- baddeleyite-type hafnium dioxide, vacant O site (Vac_O), 3-coordinate O site, mean O–Hf bond length 2.08 Å, spin-only moments 1 μB (charge +1) and 0 μB (charge 0), charge 0 in a higher-lying local minimum: HISS (remark: such values missed their lab check) vertical emission energy if radiative (electron capture at charge +1) 0.75 eV, vertical photoionization energy (electron release from charge 0) 2.96 eV